First-principles data

Task: estimate the r2SCAN+SOC result for Li4Ba3Sb4 (space group #71) (remark: The undoped crystal's own electrons and holes change the coefficient by 10 μV/K or more up to 10²⁰ per cm³ at 300 K, up to 10²⁰ at 600 K and up to 10²⁰ at 900 K, and the second set's often at heavier doping and lower temperature too. Those values, of which some even have their sign reversed, hang on the overlap, and on giving electrons and holes the same relaxation time. r2SCAN can close a real gap. HSE06 gives these bands a gap of 0.02 eV).
Answer: intrinsic Saa(300 K) 59 uV/K, intrinsic Saa(600 K) 80 uV/K, intrinsic Saa(900 K) 82 uV/K, thermopower S (undoped, b direction, 300 K) -35 uV/K, thermopower S (undoped, b direction, 600 K) -49 uV/K and thermopower S (undoped, b direction, 900 K) -62 uV/K

Task: estimate the r2SCAN+SOC result for Sr2PdZrO6 (space group P21/c) (remark: The undoped crystal's own electrons and holes change the coefficient by 10 μV/K or more up to 10¹⁸ per cm³ at 900 K, and the second set's often at heavier doping and lower temperature too. Those values hang on the gap, and on giving electrons and holes the same relaxation time. r2SCAN usually makes a gap too narrow. HSE06 gives these bands a gap of 2.92 eV).
Answer: Seebeck coefficient α (undoped, direction of maximum σ, T = 900 K) -774 uV/K, thermoelectric power of the undoped crystal along its second-best conducting axis at 900 K -760 uV/K and Seebeck coefficient S of the undoped material at 900 K along the principal axis of lowest conductivity -755 uV/K